In$_{6}$Sr$_{2}$Si (P$\bar{3}$m1) was studied in PBEsol, where its ΔE$_{f}$ equals -0.28 eV atom⁻¹.